Calculations on hexagonal CdSe (+4.5% shear strain between [11-20] and [0001]) with LDA (VWN) yield a calculated energy gap of 0.27 eV. Experiment gives unstrained CdSe (P63mc) a band gap of 1.74 eV (300 K). Calculations on cubic ZnRu2Mo (space group Fm-3m) with AM05 yield a lowest optical phonon frequency at Γ (imaginary shown as negative) of 145.8 1/cm. With r2SCAN+rVV10, we obtain for trigonal PtTe2O6F2 (space group P-3) a heat of formation of -0.96 eV atom⁻¹. With r2SCAN meta-GGA, we obtain for monoclinic La2Ba2O5 (space group P2_1/c) an average volume per atom of 18.1 Å³/atom. Calculations on BeAg2GeS4 (space group I-4) with SOGGA yield a hole effective mass mh* harmonically averaged over directions of 0.501 m0 and a median photon energy hν for optical transitions of 5.127 eV. With r2SCAN meta-GGA, we obtain for orthorhombic BiInZr4 (space group Cmmm) (+1% biaxial strain in the (100) plane) an a-axis length of 5.267 Å, a b-axis lattice constant of 9.950 Å, a unit-cell parameter c of 5.345 Å, a calculated density of 8.165 g/cm³, a mean NN distance of 3.097 Å and a minimum first-shell distance around Zr of 3.091 Å. Calculations on tetragonal ordered Mg0.125Cd0.75Zn0.125S (space group P-42m) (at 1 GPa) with HSE06 hybrid DFT yield a calculated Eg (direct) of 2.566 eV. With DFT (PBEsol), we obtain for a two-dimensional crystal of ordered GaTe0.25Se0.25S0.5 (-0.75% uniaxial strain along a shortest lattice vector) an in-plane strain perpendicular to the loading direction of 0.183 %.